Calculated properties

Crystal & Space group & Theory & Result \\
\hline
BC$_{3}$Ca$_{2}$N$_{3}$ & #160 & r2SCAN & calculated density 2.08 g/cm³; E$_{compound}$ − E$_{competing}$ phases 622 meV per atom; cohesive energy (E$_{coh}$) 5.57 eV/atom \\
Cd$_{2}$LaPd & #63 & PBE & calculated density 8.21 g/cm³; E$_{compound}$ − E$_{competing}$ phases -54 meV per atom; cohesive energy (E$_{coh}$) 2.95 eV/atom; density of states at the Fermi level 0.47 per eV per atom \\
Tl3SeF & Cmcm & r2SCAN & calculated density 8.63 g/cm³; E$_{compound}$ − E$_{competing}$ phases 79 meV per atom; cohesive energy (E$_{coh}$) 2.88 eV/atom \\
Eu8Cl15F & Pm & r2SCAN+rVV10 & calculated density 5.13 g/cm³; E$_{compound}$ − E$_{competing}$ phases 17 meV per atom; cohesive energy (E$_{coh}$) 4.57 eV/atom \\
Pt$_{3}$Ru & #221 & r2SCAN & calculated density 18.93 g/cm³; cohesive energy (E$_{coh}$) 5.80 eV/atom; density of states at the Fermi level 0.959 per eV per atom \\
AgFPbSe & #166 & r2SCAN+rVV10 & calculated density 7.97 g/cm³; E$_{compound}$ − E$_{competing}$ phases 59 meV per atom; cohesive energy (E$_{coh}$) 3.59 eV/atom \\
ClN$_{5}$S$_{5}$ & #15 & r2SCAN+D4 & calculated density 2.19 g/cm³; E$_{compound}$ − E$_{competing}$ phases 514 meV per atom \\
K4Mn3Br12 & I4/m & r2SCAN & calculated density 3.70 g/cm³; E$_{compound}$ − E$_{competing}$ phases 11 meV per atom; cohesive energy (E$_{coh}$) 2.97 eV/atom \\
Co$_{2}$O$_{5}$V & #15 & r2SCAN+U & calculated density 4.35 g/cm³ \\
copper chromium disulfide & #160 & r2SCAN+rVV10 & calculated density 4.62 g/cm³; E$_{compound}$ − E$_{competing}$ phases 14 meV per atom; cohesive energy (E$_{coh}$) 4.28 eV/atom \\
tavorite vanadium fluorophosphate & - & r2SCAN+U & calculated density 3.38 g/cm³; E$_{compound}$ − E$_{competing}$ phases -3 meV per atom \\
AgCs & #221 & PBE & calculated density 4.29 g/cm³; cohesive energy (E$_{coh}$) 1.56 eV/atom; density of states at the Fermi level 0.04 per eV per atom \\
CrTiN2 & P4/mmm & PBE & calculated density 5.77 g/cm³; E$_{compound}$ − E$_{competing}$ phases 34 meV per atom; cohesive energy (E$_{coh}$) 6.07 eV/atom; density of states at the Fermi level 0.35 per eV per atom \\
Co$_{9}$La$_{6}$Mn$_{4}$Sb & #140 & r2SCAN & calculated density 7.12 g/cm³; cohesive energy (E$_{coh}$) 4.29 eV/atom; density of states at the Fermi level 0.877 per eV per atom \\
Mn$_{2}$Rb$_{2}$S$_{4}$Zn & #134 & r2SCAN & calculated density 3.55 g/cm³; E$_{compound}$ − E$_{competing}$ phases 37 meV per atom; cohesive energy (E$_{coh}$) 3.58 eV/atom \\
zinc chromate & #63 & r2SCAN+U & calculated density 4.21 g/cm³ \\